First-principles data

When the surface reaction Al(N(CH3)2)(ads) → Al(ads) + N(CH3)2(ads) on Ni2Al3(10-11) with Al termination is calculated with r2SCAN+rVV10//rev-vdW-DF2 (remark: the same calculation in rev-vdW-DF2 missed its lab check), the activation barrier from the adsorbed reactant is 0.92 eV. When the band of the Co-C stretch of CH bonded to two C and Co (mixed with the skeletal bend at CH bonded to two C and Co; one mode per cell) at the reacting site after the step CoCp(CO)2 → Co(C5H5)(CO)* + CO* on adsorbate-free Ru(0001) (1.0 nm² per periodic cell) is calculated with r2SCAN+rVV10 (remark: not checked against measurements; the product may have lower forms), the infrared intensity (per cell, field normal to the surface) is 0.0 km/mol. We ran r²SCAN on an O atom (bonded to 1 In and 2 Ga; 3.29 Å from the defect) at an O vacancy holding two H (charge 0; as two H on metals; the missing O was bonded to 2 In and 1 Ga; nearest metals In at 1.8 Å, Ga at 2.0 Å, In at 2.9 Å, Zn at 3.1 Å and In at 3.3 Å) in In-Ga-Zn oxide (amorphous, 3:1:1 metal atomic ratio) (remark: not checked against measurements; a learned potential made the glass; includes a lasting rearrangement of the glass; with the core hole its sign may differ) and found that its initial-state O 1s binding-energy shift (relative to its element's mean in the defect-free film) is -0.04 eV and its initial-state O 1s binding-energy shift (relative to the same atom without the defect) is -0.06 eV. We ran r2SCAN+rVV10 on the etch step (*O)3SiF + HF(g) → (*O)2SiF2 + *OH (HF breaking the Si-O back bond) on amorphous SiO2 with 4.1 F per nm² (at the Si that starts bonded to F at 1.56, O at 1.61, O at 1.62 and O at 1.64 Å, whose 1.64 Å bond breaks, 1.45 nm² cell) (remark: one patch of a glass that a learned potential made; one site of one small amorphous model; the surface is metastable, as it has a lower form; charges from the smooth valence density) and found that its total Bader charge of the atoms that came from the gas (at the transition state) is -0.09 e and its total Bader charge of the atoms that came from the gas (with the products adsorbed) is -0.16 e.